Simulation summary

formula	symmetry	method	result
C11H11F3O4	C2	r2SCAN+rVV10	mean Bader basin volume (C) 8.0 Å³; mean Bader basin volume (H) 4.9 Å³; mean Bader basin volume (O) 15.1 Å³; mean Bader basin volume (F) 15.4 Å³
C15H22N2	P21	r2SCAN+rVV10	distance to the next valence band 0.00 eV
CuPd6Ta	P4/mmm	r²SCAN	states at Fermi level with spin-orbit coupling 0.64 per eV per atom
Al3CoY3Ge2	P-62m	r²SCAN	unscreened plasma energy of free electrons 2.79 eV; least unscreened plasma energy over polarisations 2.61 eV; lowest plasmon 15.27 eV; sunlight absorbed by an opaque piece 51 %; daylight through a 10 nm film 19 %; width of hyperbolic range 0.00 eV
Y2BaO2	I4/mmm	HSE06	theoretical band gap 0.00 eV
ordered CdSe0.25S0.75	Pmn21	r2SCAN+rVV10	shear modulus 15.3 GPa; Young's modulus 42.4 GPa; Poisson ratio 0.38; density 5.02 g/cm³; hydrostatic bulk modulus 60.5 GPa; universal anisotropy index 0.21
CeCo(PO4)2	C2/m	HSE06	sizes of the largest moments within atomic spheres (Co) 2.67 μB
Li2CaZrS4	P2/m	r²SCAN	field gradient Vzz (Ca) 0.98 ×10²¹ V/m²; field gradient's asymmetry (Ca) 0.73; quadrupole coupling size (Ca) 0.966 MHz; highest NQR line (Ca) 0.195 MHz; field gradient Vzz (Zr) -7.19 ×10²¹ V/m²; field gradient's asymmetry (Zr) 0.12
RuTi3Bi6O18	P1	HSE06	theoretical band gap 0.54 eV
ordered Ta0.5Nb0.5Ir	P4/mmm	r²SCAN	mean Bader charge (Ta) 1.32 e; mean Bader charge (Nb) 1.22 e; mean Bader charge (Ir) -1.27 e
SnAuNb2	P4/mmm	r²SCAN	states at the Fermi level 0.43 per eV per atom
C13H14Cl2SiZr	P-1	r2SCAN+rVV10 shifted to the HSE06 gap	refractive index at long wavelengths 1.83; electronic permittivity 3.36; refractive index at 589 nm 1.88; birefringence at long wavelengths 0.031; birefringence at 589 nm 0.028; Abbe number 25